Calculated properties

[r2SCAN+rVV10] Gd2H2ICl3 (P3m1): heat of formation = -1.9 eV per atom
[r²SCAN] Ga2CaSiO6 (C2/c): m*_DOS (electrons) = 0.43 m0, Nc at 300 K = 7.2e+18 cm^-3, spacing of the two lowest CBs = 1.92 eV, effective mass of holes = 2.9 m0, mh* (DOS) = 2.9 m0, NV (300 K) = 1.3e+20 cm^-3